Computed values

Task: estimate the ωB97X-D3(BJ) result for gaseous Te(NH2)(NEtMe)⁺ (doublet, cation of: amido(ethylmethylamido)tellurium) (remark: the ion is at best metastable).
Answer: minimum center–ligand bond length r(Te–N) 1.950 Å, max. central atom-ligand distance d(Te-N) 1.977 Å and nitrogen–tellurium–nitrogen angle 96 degrees

Task: estimate the rev-vdW-DF2 result for AlH(CH₃)₂F on the mixed aluminum/iridium-terminated IrAl (110) surface (remark: this method missed its lab check; a bond is so stretched that an adsorbate may be little more than its pieces; some starts fell apart, so it may be short-lived).
Answer: E_f (vs. Al(s), CH₄(g), HF(g), H₂(g)) -2.69 eV

Task: estimate the r2SCAN+rVV10 result for the etch step (*O)TiF3 + HF(g) → *OH + TiF4(g) (HF breaking the last Ti-O back bond; once the site has reacted with 2 HF; Ti in place of the reacting Si atom; the site also has a dative bond to *OH) on α-cristobalite SiO₂(101) surface with 4.9 single silanols/nm² (simulation cell of 1.63 nm²).
Answer: E_HOMO of the reacted slab (E_vac = 0, any gas product removed) -7.89 eV, bottom of the slab's unoccupied states relative to vacuum at the end of the step, with any evolved gas removed -1.43 eV and outward surface dipole change per cell from before to after the step, with any gas-phase product removed 0.36 e Å

Task: estimate the PBE0-D3(BJ)/SMD//B3LYP-D4 with no outer waters result for the aqueous conversion of [Co(C6H6O7)(H2O)3] (octahedral, quartet, ligand bound by 1 alcohol OH and 2 carboxyl O, protonated at carboxyl O and coordinated alcohol O) to [Co(C6H6O7)(H2O)5] (octahedral, quartet, ligand bound by 1 carboxyl O, protonated at alcohol O and carboxyl O) (balanced by liquid water; ligand, in any protonation state: citrate) (remark: not checked against measurements).
Answer: ΔG°(25 °C) 14.2 kJ mol⁻¹

Task: estimate the r2SCAN molecular dynamics result for a PKA on the Al sublattice of Al₂O₃ (aluminum oxide) (α-Al2O3 structure type, 6 coordinating O atoms, supercell of 190 atoms at 0 K, initial momentum approx. 3° off one of its bonds in the direction of that neighbour, 3° from the vector to a coordinating atom, polar angle 115° from c, O atom 1.9 Å ahead lying 0.1 Å off the recoil line, individual trajectory with initial kinetic energy 39.1 eV).
Answer: PKA displacement at t = 3.37 fs 0.55 Å, PKA displacement at t = 4.73 fs 0.74 Å, PKA displacement at t = 7.75 fs 0.99 Å, PKA displacement at t = 11 fs 1.08 Å, PKA displacement at t = 15.86 fs 1.13 Å and PKA displacement at t = 24.1 fs 1.05 Å

Q: What does r2SCAN with half a core hole give for an O atom (neighbours Zn at 1.90 Å (which has 5 O), In at 2.02 Å (5 O), In at 2.14 Å (6 O)) in a-InGaZnO (In:Ga:Zn = 5:1:3) (quenched structure 4, no defects, broadening of 1 eV, energy axis shifted so the ZnO peak matches experiment) (remark: such values missed their lab check; a learned potential made the glass)?
A: The energy position of peak 5 of 5 in the O K-edge X-ray absorption near-edge structure is 545.0 eV.

Task: estimate the scalar-relativistic r2SCAN result for a two-atom system of uncharged Ge and Pb in free space (lowest-energy electronic solution found).
Answer: E(next) − E(lowest) for the electron configurations found at R = 0.35 Å 0.01 eV, E(next) − E(lowest) for the electron configurations found at R = 0.4 Å 0.77 eV, E(next) − E(lowest) for the electron configurations found at R = 0.45 Å 0.18 eV, E(next) − E(lowest) for the electron configurations found at R = 0.5 Å 0.57 eV, E(next) − E(lowest) for the electron configurations found at R = 0.6 Å 0.38 eV and E(next) − E(lowest) for the electron configurations found at R = 1.8 Å 0.65 eV

Task: estimate the ωB97M-V//r2SCAN+rVV10 result for the reaction Ge-H* + aniline → Ge-NHPh* + H2 on H-terminated Si₀.₅Ge₀.₅(100)-(2×1) (one H per dimer atom) (A = 1.22 nm² per cell) (remark: r2SCAN+rVV10 missed its lab check on barriers; from a constrained structure, not a true saddle; one random arrangement of the alloy).
Answer: energy barrier with respect to the adsorbed state 2.36 eV and transition-state level, with the zero of energy at the separated reactants 1.88 eV

Q: What does DFT-PBEsol give for perovskite-structured BaSnO₃ ((001) film at +1% biaxial strain, space group Fmmm) (remark: not checked against measurements; its symmetry isn't settled)?
A: The strain energy relative to the unstrained cell is 11.8 meV per formula unit and the average in-plane stress (tensile positive) is 2.7 GPa.

Task: estimate the binary-encounter-Bethe (BEB) theory on Hartree-Fock orbitals with an ωB97M-V threshold result for gaseous Ru(EtCp)Me(CO) (name: carbonyl(ethylcyclopentadienyl)(methyl)ruthenium) (remark: not checked against measurements; Hartree-Fock's electronic state may differ from DFT's).
Answer: total ionization cross section at an incident electron energy of 50 eV 24.7 Å², total ionization cross section at an incident electron energy of 70 eV 26.5 Å², total ionization cross section at an incident electron energy of 100 eV 26.0 Å², total ionization cross section at an incident electron energy of 200 eV 21.0 Å², total ionization cross section at an incident electron energy of 500 eV 12.5 Å² and total ionization cross section at an incident electron energy of 1000 eV 7.62 Å²

Task: estimate the transition-state theory on optB88-vdW//r2SCAN+rVV10 result for the reaction C5H14NSi* + H2O → SiMe3(NMe2) + OH* at a full inhibitor layer of (dimethylamino)trimethylsilane (bound by SiMe3(NMe2) → SiC5H14N* + ½ H2; 2.0 per nm²) on pristine W(110) (1.48 nm² slab cell, gas phase at 10 Pa) (remark: r2SCAN+rVV10 missed its lab check on layers' densities and losses).
Answer: Arrhenius activation energy of the surface reaction starting from the adsorbed state at 250 °C 0.37 eV, log10 of the rate constant from the adsorbed state in s⁻¹ at 250 °C 7.9, log10 of the rate constant of the reverse reaction in s⁻¹ at 250 °C 2.9, Arrhenius activation energy for desorption of the gaseous product at 250 °C 1.03 eV, log10 of the desorption rate constant of the gaseous product in s⁻¹ at 250 °C 9.5 and log10 of the reactive sticking coefficient at 250 °C -5.9

Q: What does rev-vdW-DF2 on r2SCAN+rVV10 geometries give for one Ru atom on free-standing monolayer 1H-WSe2 with O in place of one Se of the upper face (remark: the same calculation in r2SCAN+rVV10 missed its lab check; a lower state that displaces an atom of the sheet isn't counted)?
A: The E_sheet + E_free atom − E_sheet+atom at the most stable site is 3.10 eV and the energy of the most strongly bound site measured from the adatom state on the pristine sheet is -0.60 eV.

Q: What does DFT-PBEsol give for the Mn–vacancy complex (Mn_{Cu}–V_{Cu}) in fcc copper (in the lowest-energy configuration along its migration path)?
A: The local magnetic moment on the solute atom is 3.5 μ_B and the change in total magnetic moment due to the defect is 4.2 μ_B.

Q: What does r2SCAN+rVV10 give for a C atom (in C2H6, which has no bond to the surface; bonded to 3 H and C; one of 2 alike) of reacted AlMe3 (split into CH3Al (on F) and C2H6 (with no bond to the surface)) on fluorinated monoclinic HfO2(-111), with 18.3 F per nm² (coverage 0.76 per nm²) (remark: the surface is metastable, as it has a lower form; other products may be lower)?
A: The internuclear distance of the carbon-hydrogen bond is 1.09 Å, the d_C-C is 1.52 Å and the height h above the top non-H atom of the adsorbate-free slab is 1.8 Å.

Q: What does r2SCAN+rVV10//rev-vdW-DF2 give for the reaction CH2OH* → HCHO* + H* on Ni(111) (remark: the same calculation in rev-vdW-DF2 missed its lab check)?
A: The forward barrier Ea,fwd, referenced to the adsorbed reactant is 0.81 eV.

Q: What does r2SCAN+rVV10 give for acetic acid adsorbed on bare β-Ga2O3(010) (coverage 0.73 per nm², reacted: split into C2H3O2 (on Ga) and H (on O), 1 O-H bond opened) (remark: the surface is metastable, as it has a lower form; other products may be lower)?
A: The energy of reactive adsorption from the gas phase, negative for exothermic adsorption is -3.43 eV.